Ti3WC4 (space group I4/mmm)
functional: DFT (r2SCAN)
reflectivity for light of wavelength 450 nm: 43 %
reflectivity for light of wavelength 550 nm: 38 %
reflectivity for light of wavelength 633 nm: 36 %
reflectivity for light of wavelength 650 nm: 36 %

MoNiRhPt (space group I-4m2)
functional: DFT (r2SCAN)
reflectivity for light of wavelength 450 nm: 74 %
reflectivity for light of wavelength 550 nm: 66 %
reflectivity for light of wavelength 633 nm: 63 %
reflectivity for light of wavelength 650 nm: 63 %

SrIr2Ga2 (space group Fddd)
functional: DFT (r2SCAN)
reflectivity for light of wavelength 450 nm: 48 %
reflectivity for light of wavelength 550 nm: 44 %
reflectivity for light of wavelength 633 nm: 43 %
reflectivity for light of wavelength 650 nm: 43 %

V2W (space group Fd-3m)
functional: DFT (r2SCAN)
reflectivity for light of wavelength 450 nm: 61 %
reflectivity for light of wavelength 550 nm: 64 %
reflectivity for light of wavelength 633 nm: 59 %
reflectivity for light of wavelength 650 nm: 57 %

La4PCl5 (space group C2/m)
functional: r2SCAN+rVV10
reflectivity for light of wavelength 450 nm: 17 %
reflectivity for light of wavelength 550 nm: 19 %
reflectivity for light of wavelength 633 nm: 35 %
reflectivity for light of wavelength 650 nm: 38 %

Sc2PtS (space group Cmcm)
functional: DFT (r2SCAN)
reflectivity for light of wavelength 450 nm: 41 %
reflectivity for light of wavelength 550 nm: 35 %
reflectivity for light of wavelength 633 nm: 34 %
reflectivity for light of wavelength 650 nm: 34 %

BaMgAuZn2 (space group Imm2)
functional: DFT (r2SCAN)
reflectivity for light of wavelength 450 nm: 57 %
reflectivity for light of wavelength 550 nm: 60 %
reflectivity for light of wavelength 633 nm: 73 %
reflectivity for light of wavelength 650 nm: 75 %

Y5PSe4 (space group I4/mmm)
functional: DFT (r2SCAN)
reflectivity for light of wavelength 450 nm: 14 %
reflectivity for light of wavelength 550 nm: 25 %
reflectivity for light of wavelength 633 nm: 53 %
reflectivity for light of wavelength 650 nm: 59 %

V2FeNi9 (space group P4/mmm)
functional: DFT (r2SCAN)
reflectivity for light of wavelength 450 nm: 69 %
reflectivity for light of wavelength 550 nm: 69 %
reflectivity for light of wavelength 633 nm: 69 %
reflectivity for light of wavelength 650 nm: 68 %

SrPt5Ge3 (space group Cmcm)
functional: DFT (r2SCAN)
reflectivity for light of wavelength 450 nm: 47 %
reflectivity for light of wavelength 550 nm: 50 %
reflectivity for light of wavelength 633 nm: 53 %
reflectivity for light of wavelength 650 nm: 53 %

CaLaRhGe2 (space group C2/m)
functional: DFT (r2SCAN)
reflectivity for light of wavelength 450 nm: 45 %
reflectivity for light of wavelength 550 nm: 44 %
reflectivity for light of wavelength 633 nm: 45 %
reflectivity for light of wavelength 650 nm: 45 %

SrNi6Al12 (space group R-3m)
functional: DFT (r2SCAN)
reflectivity for light of wavelength 450 nm: 55 %
reflectivity for light of wavelength 550 nm: 60 %
reflectivity for light of wavelength 633 nm: 59 %
reflectivity for light of wavelength 650 nm: 60 %